First-principles data

Calculations on triclinic BiRuO5 (space group P-1) with r²SCAN+rVV10 yield a density of 7.08 g/cm³, an energy above competing phases of 25 meV/atom and a cohesive energy of 4.41 eV/atom.

Calculations on Ag3GaSiO5 (space group P-1) with r2SCAN yield a computed least direct gap of 1.21 eV.

With r2SCAN, we obtain for tetragonal Mn6Cu3Ga (space group P4mm) a bulk modulus of 101 GPa.

Calculations on tetragonal LiFe3Al4 (space group I4/mmm) (double counting: fixed, bands: r2scan, kelvin: 600) with r²SCAN+DMFT at 600 K with a fixed double counting, paramagnetic yield a paramagnet's gap by DMFT of 0.0 eV, a mass enhancement by DMFT of 1.46, an electronic heat capacity coefficient γ by DMFT, per formula unit of 13.8 mJ/(mol K²), a paramagnet's largest lasting local moment along one axis by DMFT of 0.37 μB and a largest instantaneous local moment along one axis by DMFT of 1.63 μB.

With r²SCAN+U, we obtain for orthorhombic MnFeSbO6 (space group Pmn21) a gain of a spin spiral over the lowest collinear order of 0.0 meV per magnetic atom, a twist of the spin spiral of 0 ° per nm, an angle from collinear of the spiral's nearest spins that turn of 0.00 ° and a share of a twist's cost that competing couplings take away of 45 %.

Calculations on NaSrCd2GeBi (space group P21/m) with r²SCAN+rVV10 yield a volume of 26 Å³/atom.

With r2SCAN, we obtain for V6InSn (space group Amm2) a density of 7.14 g/cm³, an energy above competing phases of 9 meV/atom, a cohesive energy of 4.29 eV/atom and a states at Fermi level of 0.76 per eV per atom.

Calculations on cubic HfFe (space group Pm-3m) with r2SCAN yield a formation energy of -0.1 eV/atom.

Calculations on Rb2CuFeCl6 (space group Fm-3m) with r²SCAN+U+rVV10 yield a density of 3.57 g/cm³ and an energy above competing phases of 26 meV/atom.

With r²SCAN+rVV10, we obtain for rhombohedral Cs8AuTl3In5Ga3 (space group R3c) a formation energy of -0.3 eV/atom.

With r²SCAN+rVV10, we obtain for orthorhombic ZrO2(NO2) (space group Pmmn) a volume of 14 Å³/atom.

With r²SCAN+rVV10, we obtain for orthorhombic TlPbOF (space group Pbcm) a formation energy of -1.6 eV/atom.

With r2SCAN, we obtain for hexagonal Ti2Fe3Al(10-13) surface (space group P63/mmc) a surface energy of 2.5 J/m2.

Calculations on rhombohedral CuScGaO4 (space group R3m) with r²SCAN+U yield a computed least direct gap of 0.38 eV.

Calculations on orthorhombic Sr2NbN3 (space group Pnma) with the learned potential PET-MAD, at its own relaxed structure and not DFT's yield a volume in a learned potential, at its own relaxed structure of 17.11 Å³ per atom, a formation energy in a learned potential, at its own relaxed structures of -1.221 eV per atom and an energy above rivals in a learned potential, at its own relaxed structures of 75 meV per atom.

Calculations on hexagonal Hf3SbAs2 (space group P63/mmc) with r2SCAN yield a shear modulus of 57 GPa and a Young's modulus of 147 GPa.